Simulation summary

At the SevenNet-l3i5 (machine-learned potential) level, Ni4SbSn3 (space group C2/m) shows a volume per atom of 17.4 Å^3/atom. According to PBEsol, Fe2Ge8NiPt (space group Immm) (on the lattice of Fe2CoNiGe8) has an electronic DOS in a window of about ±0.4 eV centered on the Fermi energy of 0.398 states/eV per atom, a spin polarization around the Fermi energy of -2.42 % and a maximum local spin moment of 0.693 μB. At the PET-OMat-S (machine-learned potential) level, CoFe5Mn6 (space group Immm) (remark: without LO-TO splitting) shows an ω_max(Γ) of 259 cm⁻¹. According to HSE06+D3, WMo3Se8 (space group P-6m2) has a theoretical bandgap of 1.43 eV.